Computed values

An O atom (in C10H10LaO3; bonded to 2 O) of the adsorbed product of the step O-La(C5H5)2* + O3 → O-La(C5H5)(C5H5O3)* (earlier: LaCp3 binds at O-H and loses Cp as CpH) on α-cristobalite SiO2(101) with 4.9 single silanols per nm² (coverage 0.61 per nm²) was studied in r²SCAN+rVV10 (remark: the product may have lower forms), where its shortest O-O bond distance equals 1.43 Å, its upper end of the O–O bond-length range equals 1.46 Å and its height above the topmost non-hydrogen atom of the adsorbate-free surface equals 2.9 Å.